Simulation summary

Task: estimate the HSE06@PBE result for ordered Ga0.5Al0.5N in P3m1.
Answer: computed Eg 3.99 eV